Crystal; Space group; Case; Theory; Remark; Result
CaNa₂O₄Zn₂; #12; -; r²SCAN; -; "a 11.11 Å; unit cell dimension b 3.351 Å; lattice parameter c 8.151 Å"
AgBiMg; #129; Ge atom occupying a Bi lattice site, substitution level 1/8; r²SCAN; -; "a 4.471 Å; lattice parameter c 6.881 Å; average distance from the dopant site to its 9 nearest neighbors 2.888 Å; relative variation of the volume per atom -2.580 %"
GaMg₅Sn; #123; Cd atom occupying a Ga lattice site, substitution level 1/8; r²SCAN; -; "a 4.662 Å; lattice parameter c 7.140 Å; average distance from the dopant site to its 8 nearest neighbors 2.820 Å; relative variation of the volume per atom 0.645 %"
Cu2Sn3; R-3c; -; r²SCAN; -; "a 6.817 Å; lattice parameter c 15.67 Å; density 7.633 g/cc; mean nearest-neighbor separation 2.557 Å; separation of the closest pair of atoms 2.495 Å"
BaO₃Sn₂; #29; -; PBEsol; -; "a 9.603 Å; unit cell dimension b 8.542 Å; lattice parameter c 5.751 Å"
FePt₆V₂; #189; -; PBEsol; not the ground state; "a 7.357 Å; lattice parameter c 2.711 Å"
stannite-type Cu₂HgSnTe₄; -; Zn atom occupying a Cu lattice site, substitution level 1/8; r²SCAN; -; "a 6.288 Å; lattice parameter c 12.43 Å; average distance from the dopant site to its 4 nearest neighbors 2.672 Å; relative variation of the volume per atom 1.467 %"
CoRu₃Si₄Y₂; #115; Fe atom occupying a Co lattice site, substitution level 1/4; r²SCAN; -; "a 4.091 Å; lattice parameter c 9.613 Å; average distance from the dopant site to its 4 nearest neighbors 2.314 Å; relative variation of the volume per atom 0.121 %"
AlB₂; #191; Hf atom occupying an Al lattice site, substitution level 1/18; r²SCAN; -; "a 2.993 Å; lattice parameter c 3.318 Å; average distance from the dopant site to its 12 nearest neighbors 2.458 Å; relative variation of the volume per atom 1.508 %"
IrO₂; #205; F atom occupying an O lattice site, substitution level 1/16; r²SCAN; -; "a 4.918 Å; average distance from the dopant site to its 3 nearest neighbors 2.088 Å; relative variation of the volume per atom 0.972 %"
Pd₅Pt; #187; Ag atom occupying a Pd lattice site (site 2 of 3), substitution level 1/45; r²SCAN; -; "a 2.738 Å; lattice parameter c 13.93 Å; average distance from the dopant site to its 12 nearest neighbors 2.785 Å; relative variation of the volume per atom 0.227 %"
antiperovskite AlLa₃N; #221; Ge atom occupying an Al lattice site, substitution level 1/8; r²SCAN; -; "a 5.092 Å; average distance from the dopant site to its 12 nearest neighbors 3.578 Å; relative variation of the volume per atom -0.573 %"